According to MACE-MPA-0 (machine-learned potential), lanthanum lutetium oxide [P3m1] (remark: without LO-TO splitting) has a highest zone-center phonon frequency of 504 cm⁻¹.
According to PBEsol+D3, InGaS₂ [R3m] (remark: without LO-TO splitting) has a highest zone-center phonon frequency of 336 cm⁻¹.
According to MACE-MPA-0 (machine-learned potential), MgZn₂HgSe₄ [Pmm2] (+0.5% biaxial strain parallel to (001)) (remark: without LO-TO splitting) has a highest zone-center phonon frequency of 278 cm⁻¹.
At the SevenNet-l3i5 (machine-learned potential) level, a sheet of Ge₂SSe (remark: without LO-TO splitting) shows a highest zone-center phonon frequency of 264 cm⁻¹.
At the PBE level, TaGe [F-43m] (remark: without LO-TO splitting) shows a highest zone-center phonon frequency of 234 cm⁻¹.
At the PBE+D3 level, GeSSe [P3m1] ((0001) in-plane biaxial strain of -2.4%, no out-of-plane cell relaxation) (remark: without LO-TO splitting) shows a highest zone-center phonon frequency of 359 cm⁻¹.
According to PET-MAD-S 1.6 (machine-learned potential), CsLi₂Cl₃ [Cmcm] (remark: without LO-TO splitting) has a highest zone-center phonon frequency of 501 cm⁻¹.
According to PET-MAD-S 1.6 (machine-learned potential), ScYOsMg [F4̄3m] (remark: without LO-TO splitting) has a highest zone-center phonon frequency of 293 cm⁻¹.
According to PBEsol, HfSnGe₂O₈ [Cmm2] ((001) in-plane biaxial strain of +2.25%, no out-of-plane cell relaxation) (remark: without LO-TO splitting) has a highest zone-center phonon frequency of 749 cm⁻¹.
According to MACE-MPA-0+D3(BJ) (machine-learned potential), Bi₂Sb₂STe₅ [C2/m] (remark: without LO-TO splitting) has a highest zone-center phonon frequency of 182 cm⁻¹.
According to SevenNet-0 (machine-learned potential), ScYN2 [P3m1] (remark: without LO-TO splitting) has a highest zone-center phonon frequency of 496 cm⁻¹.
According to PET-OMat-S (machine-learned potential), NbVMoO8 [Cm] (remark: without LO-TO splitting) has a highest zone-center phonon frequency of 920 cm⁻¹.